Simulation summary

Formula & Space group & Case & Functional & Remark & Result \\
\hline
vacant W site on the (310) facet of bcc W & - & ideal cut & r2SCAN meta-GGA & not checked against measurements & ν0 across [001] from the Vineyard formula 59 THz; size of the imaginary frequency along the reaction coordinate at the transition state, jump across [001] 1.6 THz \\
a free-standing (110) film of 6 cation layers cut from tetragonal (P42/nmc) ZrO2 & - & indexed on a 3.6 × 3.6 × 5.2 Å cell, with 2 H2O taken up on each face per 26 Å² cell & r2SCAN+rVV10 & not checked against measurements; sensitive to the arrangement of H; the k-mesh can miss a band edge & mean IE of the two faces 5.97 eV; electron affinity referenced to the mean vacuum level of the two surfaces 1.33 eV; theoretical E_gap (counting any surface states) 4.65 eV \\
diamond-cubic Ge & - & substitutional carbon complexed with a fluorine interstitial (C_Ge–F_i), at the measured lattice, charge +1, atom: F with 2 Ge at 1.88 to 1.94 Å, part of the defect & HSE06 ΔSCF on r2SCAN geometries & such values missed their lab check, which had only other elements; one k-point can split like atoms by about 0.3 eV & F 1s core-level binding energy shift relative to interstitial F in charge state -1 4.02 eV \\
polar Pca2₁ HfO2 containing Ca on 3.12% of cation sites together with compensating O-site vacancies on 1.56% of O sites & - & (001) film at -2% biaxial strain, one quasi-random Hf31CaO63 cell, lowest unconstrained path found for polarization reversal in 32 formula units & r2SCAN+rVV10 & - & VTS per cation 32.45 Å³; theoretical E_gap (at the transition state) 4.19 eV \\
polar orthorhombic (Pca21) HfO2 with Al on 6.25% of the cation sites and compensating vacancies on 1.56% of the O sites & - & (001) film at -3% biaxial strain, one quasi-random Hf30Al2O63 cell, uniform polarization reversal with oxygen crossing the cation planes, through Pbcm & r2SCAN+rVV10 & - & VTS per cation 31.43 Å³; theoretical E_gap (at the transition state) 4.05 eV \\
dissociative electron ionisation of an isolated HNiPr2 molecule giving neutral NiPr2, H⁺ and 2 outgoing electrons & - & parent molecule: diisopropylamine & B2GP-PLYP-D3(BJ)//ωB97X-D3(BJ) & this method's mean absolute error is over its lab check's limit & thermodynamic energy threshold E_thr at 0 K 17.47 eV \\
gaseous GaCl2(SMe) & - & name: dichloro(methanethiolato)gallium & ωB97M-V without VV10//ωB97X-D3(BJ) & - & molecular dipole moment 2.40 D \\
low-density a-InGaZnO4 (ρ = 4.75 g/cm³) & - & O atom (neighbours Ga at 1.92 Å (which has 4 O), In at 2.16 Å (5 O), In at 2.26 Å (5 O), In at 2.49 Å (5 O); 2.73 Å from the defect) at an O vacancy holding one H (charge +1; as H on metal; the missing O was bonded to 2 In, 1 Ga and 1 Zn; nearest metals Ga at 2.0 Å, In at 2.0 Å, In at 2.5 Å, Zn at 2.8 Å and Zn at 3.5 Å) & r2SCAN meta-GGA & such values missed their lab check; a learned potential made the glass & NQCC C_Q for ¹⁷O 2.60 MHz; quadrupole asymmetry parameter η 0.70 \\
3C-SiC & F-43m & C on Si's site next to interstitial H, in its lowest form at each charge & HSE06 hybrid DFT & not checked against measurements & (0/1+) defect level above the top of the valence band 1.47 eV; rate of change with pressure of ET − EV for the (+1/0) level 3 meV/GPa; pressure coefficient of EC − ε(+1/0) -6 meV/GPa \\
isolated Mn⁰–Ga⁰ atom pair & - & lowest electronic state found, relative to the separate atoms & scalar-relativistic CCSD(T) & not checked against measurements & interaction energy ΔE_int at 0.6 Å 663.6 eV; interaction energy ΔE_int at 0.7 Å 390.6 eV; interaction energy ΔE_int at 0.8 Å 242.7 eV; interaction energy ΔE_int at 0.9 Å 152.3 eV; interaction energy ΔE_int at 1 Å 95.96 eV; interaction energy ΔE_int at 1.1 Å 61.60 eV \\
Si(001)-2×1 surface without adsorbates & - & band of the symmetric Si-H stretch of SiH3 bonded to Sn (one mode per cell) at the reacting site after the step SiH4(g) → SiH3* + H* (at the two atoms of one dimer (bare Si and bare Sn)), 2.4 nm² cell & DFT (PBEsol) & not checked against measurements; the product may have lower forms; rough, from few k-points & in-plane infrared intensity Ix + Iy per cell 70 km/mol \\
α-AlF3 & - & iron incorporated on the aluminum sublattice (Fe_Al), with the pure elements as reservoirs & r2SCAN with HSE06 band edges & not checked against measurements & defect formation energy E^f for a mid-gap Fermi level 5.29 eV; lowest-formation-energy charge state at midgap 0.00 e \\
BH2OC(CF3)(CHC(CF3)(O)) on Ir(111) & - & - & r2SCAN+rVV10//rev-vdW-DF2 & the same calculation in rev-vdW-DF2 missed its lab check; a bond is so stretched that an adsorbate may be little more than its pieces; some starts fell apart, so it may be short-lived & chemisorption or physisorption energy (negative if bound) -2.76 eV; formation energy referenced to gas-phase BH3, H2O, CH4, HF and H2 6.22 eV \\
Al(CH3)3(a) + MoO2Br2(a) → Al(CH3)3Br(a) + MoO2Br(a) on a Mo(110) surface & - & - & RPBE//rev-vdW-DF2 & this method puts whole depositions too far uphill; an adsorbate has partly split; a pose with a barely broken bond is lower & ΔEr (each adsorbed species calculated separately) 0.44 eV \\
HfCo6Ge6 & P6/mmm & r2SCAN structure & HSE06 + Boltzmann transport with a constant relaxation time & the same calculation in r2SCAN missed its lab check on Hall coefficients for a constant mean free path; so anisotropic that a polycrystal's value can lie far from the mean & weak-field ordinary Hall coefficient at 295 K with the magnetic field along the a axis 2.30 ×10⁻¹⁰ m³/C; ordinary part of the weak-field Hall coefficient at 295 K for H//c (RH < 0 if electron-like) 5.42 ×10⁻¹⁰ m³/C; directional mean of the ordinary Hall coefficient for ωcτ ≪ 1 at 295 K (RH < 0 for electrons) 3.34 ×10⁻¹⁰ m³/C \\
a-In–Ga–Zn–O with cation ratio In:Ga:Zn = 2:1:1 & - & In atom (bonded to 4 O at 2.04 to 2.11 Å), defect-free, quenched sample 7 & r2SCAN with semicore states & such values missed their lab check, which had only other elements; a learned potential made the glass; the sign means little, as η is near 1 & ¹¹⁵In quadrupole coupling C_Q (eQV_zz/h) 231 MHz \\
dissociative electron ionisation of an isolated RuCl(CO)3 molecule giving neutral Ru(CO)3, Cl⁺ and 2 outgoing electrons & - & - & PBE0-D3(BJ)//ωB97X-D3(BJ) & not checked against measurements & thermodynamic energy threshold E_thr at 0 K 16.48 eV \\
one Ta atom on free-standing monolayer 1H-MoSe2 with two Se vacancies, one in each face and as close as they can be & - & at the transition state for passing through & r2SCAN+rVV10 & - & structural deformation energy of the sheet 5.78 eV \\
(001)Si/SiO2 structure (model no. 4) & - & O atom (bonded to 2 Si at 1.63 to 1.64 Å with an angle of 138°; 3.2 Å from the defect's centre; 0.1 Å into the Si from the interface) at a Si dangling bond (backed by three Si, a centre of the Pb family) (charge 0; spin moment 1 μB; 1.3 Å into the Si from the interface) in a stack & r2SCAN ΔSCF on HSE06 geometries & atoms' shifts narrowly missed their lab check; one small model of the interface; the mean of any spin-split line & change in the same atom's O 1s binding energy on introducing the defect -0.10 eV \\
Zr & P63/mmc & Ca on Zr's site at the I2 stacking fault on (0001) & r2SCAN meta-GGA & not checked against measurements; the reference site may not be converged & segregation energy at the site closest to the fault plane (negative = bound) 0.018 eV; minimum segregation energy among sites near the fault, negative if attractive -0.009 eV \\
the reaction CH3C* → CH2C* + H* on Sc/Si-terminated ScSi(010) (axes c < a < b) & - & - & optB88-vdW//rev-vdW-DF2 & not checked against measurements & ΔEr (each adsorbed species calculated separately) 0.03 eV \\
sp²-bonded a-BN & - & reaction B-N + H2 → B-H + H-N of one molecule with one B-N bond, at one 1.48 Å bond picked for a low transition state, with the attacked B bonded to 3 N, and the leaving N to 3 B at angles of 102° and 143° to the bond & rev-vdW-DF2 on r2SCAN+rVV10 geometries & barely checked against measurements; the glass is a bond-switching model; probably about 0.2 eV too low, to judge by coupled cluster on molecules; the highest of 3 saddles; the H passes by way of another atom & E(TS) − E(free molecule) − E(empty glass) 0.18 eV; activation energy Ea from the lowest-energy pre-reaction state at the bond 0.37 eV \\
gas-phase ion-pair formation e⁻ + LaCl2(OMe) → LaCl(OMe)⁺ + Cl⁻ + e⁻ & - & - & CCSD(T)//ωB97X-D3(BJ) & not checked against measurements & thermodynamic energy threshold E_thr at 0 K 7.05 eV \\
aqueous cleavage of the Si-O bond of Si(OH)3-OSO2OH (a cluster model of SiO2 in sulfuric acid) by water & - & 3 further explicit waters, in pure water, associative path & ωB97M-V/SMD//B3LYP-D4 & this method missed its lab check & Eel(reactant complex) − Eel(separated reactants) -95.8 kJ/mol; electronic energy of TS1 (Si–O bond formation) relative to the isolated reactants -75.6 kJ/mol; electronic energy of the intermediate adduct with respect to the isolated reactants -81.9 kJ/mol; electronic energy of TS2 (Si-O bond cleavage and H transfer) relative to the separated reactants -54.2 kJ/mol; electronic energy ΔE of the product complex referenced to the free reactants -109.1 kJ/mol \\